- B1 HfN: rev-vdW-DF2 average DOS within approximately ±0.4 eV of the Fermi level 0.280 states/eV per atom
- Pt8AgAu (P2/m): HSE06 hybrid DFT average DOS within approximately ±0.4 eV of the Fermi level 0.880 states/eV per atom, formation energy referenced to the R-3m phases of Pt4Ag and Pt4Au -5.412 meV atom⁻¹
- Sc4Pt2PdCu (R-3m, #166), neutral vacant palladium site (Va_Pd), cell size N_atoms = 32: DFT (PBEsol) average DOS within approximately ±0.4 eV of the Fermi level 0.705 states/eV per atom
- Zr6GaBi (Pm-3), Hg substituting for Ga, 1 in 4: DFT (PBEsol) average DOS within approximately ±0.4 eV of the Fermi level 1.174 states/eV per atom
- Nb6PtAl (Pm-3), Si substituting for Al, 1 in 4: r2SCAN+SOC average DOS within approximately ±0.4 eV of the Fermi level 1.082 states/eV per atom
- WSn3S4Se4 (R3m, #160), phosphorus incorporated on the sulfur sublattice (P_S) (next to 3 Sn), 1 out of 8: HISS (remark: doubtful: the average over energy may be far from the value at the Fermi level itself, and can even change the other way) average DOS within approximately ±0.4 eV of the Fermi level 0.345 states/eV per atom
- FePt3 (P4/mmm): r2SCAN meta-GGA average DOS within approximately ±0.4 eV of the Fermi level 0.712 states/eV per atom, largest local magnetic moment (spin contribution) 3.535 μ_B; vs observed: FePt3 (Pm-3m): ordered moment = 3.3 μB (for Fe)
- Zr3Co2Ga4 (P-6, #174): HSE06 hybrid DFT average DOS within approximately ±0.4 eV of the Fermi level 0.358 states/eV per atom
- Zr3Pd4P4 (Immm, #71), sulfur incorporated on the phosphorus sublattice (S_P) (8-fold site), 1 out of 12: r2SCAN meta-GGA average DOS within approximately ±0.4 eV of the Fermi level 0.373 states/eV per atom
- Ti2PSb (P63/mmc), Sn substituting for Sb, 1 in 8: PBEsol+SOC average DOS within approximately ±0.4 eV of the Fermi level 0.537 states/eV per atom
- VPtSe3Te, I substituting for Se (site 3 of 3) in a sheet, 5.56% I: DFT (PBEsol) average DOS within approximately ±0.4 eV of the Fermi level 0.465 states/eV per atom, spin polarisation near the Fermi level 17.46 %, net μ_spin per cell 3.763 μ_B, largest local magnetic moment (spin contribution) 0.699 μ_B
- WTiIr2O8 (Cmm2, #35), neutral vacant iridium site (Va_Ir) (site 2 of 2), cell size N_atoms = 24: LAK average DOS within approximately ±0.4 eV of the Fermi level 0.351 states/eV per atom
- URhGa5 (P4/mmm, #123): OFR2 average DOS within approximately ±0.4 eV of the Fermi level 0.824 states/eV per atom
- Ta4V4Fe3Co (P4/nbm, #125): DFT (PBEsol) average DOS within approximately ±0.4 eV of the Fermi level 1.242 states/eV per atom, formation energy referenced to the P4/nbm phases of TaVCo and TaVFe 0.684 meV atom⁻¹
- CoPd9Cu2 (P4/mmm, #123), neutral antisite palladium on the copper sublattice (Pd_Cu), cell size N_atoms = 48: r2SCAN meta-GGA (remark: not the ground state) average DOS within approximately ±0.4 eV of the Fermi level 0.965 states/eV per atom, spin polarisation near the Fermi level -22.43 %, largest local magnetic moment (spin contribution) 2.365 μ_B
- RhCo8S8 (I4/mmm): r2SCAN meta-GGA average DOS within approximately ±0.4 eV of the Fermi level 0.433 states/eV per atom
- Nb4InSiC2 (P-6m2, #187), neutral antisite silicon on the indium sublattice (Si_In), cell size N_atoms = 32: r2SCAN+SOC average DOS within approximately ±0.4 eV of the Fermi level 0.430 states/eV per atom
- TaNiGe (P-62m, #189), neutral vacant germanium site (Va_Ge) (next to 3 Ni and 6 Ta), cell size N_atoms = 27: DFT-LDA average DOS within approximately ±0.4 eV of the Fermi level 0.740 states/eV per atom
- Mg2NiCu (Fm-3m), Ir substituting for Cu, 1 in 8: r2SCAN meta-GGA average DOS within approximately ±0.4 eV of the Fermi level 0.442 states/eV per atom
- TiCu2Al (Fm-3m), V substituting for Ti, 1 in 8: HSE06 hybrid DFT average DOS within approximately ±0.4 eV of the Fermi level 0.282 states/eV per atom, spin polarisation near the Fermi level 6.45 %, net μ_spin per cell 2.177 μ_B, largest local magnetic moment (spin contribution) 2.429 μ_B
- TiTaMo2 (P4mm, #99), neutral antisite molybdenum on the titanium sublattice (Mo_Ti), cell size N_atoms = 32: DFT (PBEsol) average DOS within approximately ±0.4 eV of the Fermi level 0.923 states/eV per atom
- Y3IrPdAgIn3 (P3), neutral In vacancy, 27-atom cell: HISS average DOS within approximately ±0.4 eV of the Fermi level 0.415 states/eV per atom
- L12-ordered CoPt3, titanium incorporated on the cobalt sublattice (Ti_Co), 1 out of 8: DFT-LDA average DOS within approximately ±0.4 eV of the Fermi level 1.366 states/eV per atom, spin polarisation near the Fermi level -39.99 %, net μ_spin per cell 17.62 μ_B, largest local magnetic moment (spin contribution) 1.842 μ_B
- Ca6ZnAl (C2/m, #12), neutral vacant calcium site (Va_Ca) (12-fold site), cell size N_atoms = 32: WC average DOS within approximately ±0.4 eV of the Fermi level 0.869 states/eV per atom